{"compound": "Pb2LaNbO6", "space_group": "C2/m", "system": "-0.5% biaxial strain in the (010) plane", "method": "PBE", "energy relative to the unstrained cell [meV/atom]": 0.513, "mean in-plane stress, positive in tension [GPa]": -0.819}
{"compound": "SnGe4Si", "space_group": "C2", "system": "+3.6% shear strain between [100] and [010]", "method": "PBEsol", "energy relative to the unstrained cell [meV/atom]": 5.555, "shear stress [GPa]": 2.304}
{"compound": "Pd5Hg", "space_group": "P3m1", "system": "+1% biaxial strain in the (11-20) plane", "method": "PBE", "energy relative to the unstrained cell [meV/atom]": 1.658, "mean in-plane stress, positive in tension [GPa]": 1.654}
{"compound": "SnSiO4", "space_group": "P2", "system": "+2.4% biaxial strain in the (010) plane", "method": "MACE-MPA-0 (machine-learned potential)", "energy relative to the unstrained cell [meV/atom]": 3.910, "mean in-plane stress, positive in tension [GPa]": 1.628}
{"compound": "Zn4SnGeSi2N8", "space_group": "P1", "system": "-2% biaxial strain in the (001) plane", "method": "PBE", "energy relative to the unstrained cell [meV/atom]": 9.920, "mean in-plane stress, positive in tension [GPa]": -6.773}
{"compound": "InVO4", "space_group": "I41/a", "system": "-1.5% uniaxial strain along [110]", "method": "MACE-MPA-0 (machine-learned potential)", "energy relative to the unstrained cell [meV/atom]": 0.405, "uniaxial stress, positive in tension [GPa]": -0.776}
{"compound": "HfO2", "space_group": "Pca21", "system": "+2% uniaxial strain along [100]", "method": "CHGNet 0.3.0+D3(BJ) (machine-learned potential)", "energy relative to the unstrained cell [meV/atom]": 3.193, "uniaxial stress, positive in tension [GPa]": 4.264}
{"compound": "Sn3Ge3Si2", "space_group": "Pmm2", "system": "+2% uniaxial strain along [010], other dimensions held", "method": "GFN1-xTB (tight binding)", "energy relative to the unstrained cell [meV/atom]": 3.686, "uniaxial stress, positive in tension [GPa]": 2.170}
{"compound": "Al3As2Sb", "space_group": "Imm2", "system": "-2% biaxial strain in the (001) plane", "method": "SevenNet-l3i5 (machine-learned potential)", "energy relative to the unstrained cell [meV/atom]": 5.396, "mean in-plane stress, positive in tension [GPa]": -1.662}
{"compound": "Sn2GeSi", "space_group": "P3m1", "system": "+3% uniaxial strain along [0001], other dimensions held", "method": "LDA", "remark": "doubtful", "energy relative to the unstrained cell [meV/atom]": 8.866}
{"compound": "Sc3In2AlN6", "space_group": "P3m1", "system": "+1.5% biaxial strain in the (0001) plane", "method": "CHGNet 0.3.0+D3(BJ) (machine-learned potential)", "energy relative to the unstrained cell [meV/atom]": 4.583, "mean in-plane stress, positive in tension [GPa]": 4.217}
{"compound": "IrRhCo8", "space_group": "P3m1", "system": "-1.5% biaxial strain in the (0001) plane", "method": "MACE-MPA-0 (machine-learned potential)", "energy relative to the unstrained cell [meV/atom]": 8.582, "mean in-plane stress, positive in tension [GPa]": -7.976}
{"compound": "thortveitite-type scandium pyrosilicate", "system": "-3% biaxial strain in the (001) plane", "method": "PBEsol", "energy relative to the unstrained cell [meV/atom]": 16.31, "mean in-plane stress, positive in tension [GPa]": -7.461}
{"compound": "RuB4", "space_group": "Pnnm", "system": "-1.2% uniaxial strain along [100]", "method": "PET-OMAD-S (machine-learned potential)", "energy relative to the unstrained cell [meV/atom]": 1.021, "uniaxial stress, positive in tension [GPa]": -3.305}
{"compound": "wurtzite boron nitride", "system": "+1% biaxial strain in the (10-10) plane", "method": "LDA", "energy relative to the unstrained cell [meV/atom]": 3.750, "mean in-plane stress, positive in tension [GPa]": 10.23}
{"compound": "potassium tetrasilicate", "space_group": "P-1", "system": "-2.4% uniaxial strain along [100], other dimensions held", "method": "MACE-MPA-0 (machine-learned potential)", "energy relative to the unstrained cell [meV/atom]": 1.904, "uniaxial stress, positive in tension [GPa]": -1.536}
{"compound": "Zn6S5Se", "space_group": "P3m1", "system": "-3% biaxial strain in the (0001) plane", "method": "SevenNet-l3i5 (machine-learned potential)", "energy relative to the unstrained cell [meV/atom]": 16.50, "mean in-plane stress, positive in tension [GPa]": -4.387}
{"compound": "GeSi3", "space_group": "P3m1", "system": "-2% biaxial strain in the (10-10) plane", "method": "LDA", "energy relative to the unstrained cell [meV/atom]": 11.31, "mean in-plane stress, positive in tension [GPa]": -4.413}
{"compound": "LaIr3Si2", "space_group": "P6/mmm", "system": "-2% biaxial strain in the (0001) plane", "method": "PBE", "energy relative to the unstrained cell [meV/atom]": 15.46, "mean in-plane stress, positive in tension [GPa]": -7.383}
{"compound": "bismuth(III) chloride", "system": "atomically thin sheet, -1.2% biaxial strain in its plane", "method": "PBEsol+D3", "energy relative to the unstrained cell [meV/atom]": 1.682, "mean in-plane stress, positive in tension [N/m]": -0.190}
{"compound": "CLYC (caesium lithium yttrium chloride)", "system": "-1% uniaxial strain along [110]", "method": "r2SCAN", "energy relative to the unstrained cell [meV/atom]": 0.304, "uniaxial stress, positive in tension [GPa]": -0.345}
{"compound": "Ba2TiSnO6", "space_group": "Pmm2", "system": "-0.5% biaxial strain in the (010) plane", "method": "PET-OMat-S (machine-learned potential)", "energy relative to the unstrained cell [meV/atom]": 0.512, "mean in-plane stress, positive in tension [GPa]": -1.164}
{"compound": "bismuth oxyselenide", "space_group": "I4/mmm", "system": "+1.5% shear strain between [100] and [001]", "method": "LDA", "energy relative to the unstrained cell [meV/atom]": 0.239, "shear stress [GPa]": 0.285}
{"compound": "lead-tin yellow type I (Pb2SnO4)", "space_group": "P4_2/mbc", "system": "+2.4% biaxial strain in the (100) plane", "method": "PBE", "energy relative to the unstrained cell [meV/atom]": 3.579, "mean in-plane stress, positive in tension [GPa]": 1.348}
{"compound": "TiPt4Te6Se4", "space_group": "P3m1", "system": "+1.2% biaxial strain in the (0001) plane", "method": "rev-vdW-DF2", "energy relative to the unstrained cell [meV/atom]": 3.000, "mean in-plane stress, positive in tension [GPa]": 1.634}
{"compound": "Mn2FeZnC", "space_group": "P4/mmm", "system": "+1.6% uniaxial strain along [001], other dimensions held", "method": "PBE", "remark": "doubtful", "energy relative to the unstrained cell [meV/atom]": 3.156}
{"compound": "KNbS3", "space_group": "R3m", "system": "+1.5% uniaxial strain along [0001], other dimensions held", "method": "PBE", "energy relative to the unstrained cell [meV/atom]": 0.729, "uniaxial stress, positive in tension [GPa]": 0.897}
{"compound": "GeSi7", "space_group": "Pm", "system": "+4.5% shear strain between [010] and [100]", "method": "PBEsol", "energy relative to the unstrained cell [meV/atom]": 5.957, "shear stress [GPa]": 2.081}
{"compound": "wurtzite ZnS", "space_group": "P63mc", "system": "-0.5% biaxial strain in the (0001) plane", "method": "PET-OMat-S (machine-learned potential)", "energy relative to the unstrained cell [meV/atom]": 0.484, "mean in-plane stress, positive in tension [GPa]": -0.767}
{"compound": "AgBi2S3Br", "space_group": "P2_1/m", "system": "+2.4% uniaxial strain along [100]", "method": "SevenNet-0 (machine-learned potential)", "energy relative to the unstrained cell [meV/atom]": 0.446, "uniaxial stress, positive in tension [GPa]": 0.234}
{"compound": "Janus SnSSe", "system": "+1% biaxial strain in the (0001) plane, other dimensions held", "method": "r²SCAN+D3(BJ)", "energy relative to the unstrained cell [meV/atom]": 2.268, "mean in-plane stress, positive in tension [GPa]": 1.506}
{"compound": "TaWN2", "space_group": "P3m1", "system": "+4.5% biaxial strain in the (0001) plane, other dimensions held", "method": "SevenNet-0 (machine-learned potential)", "energy relative to the unstrained cell [meV/atom]": 79.15, "mean in-plane stress, positive in tension [GPa]": 19.39}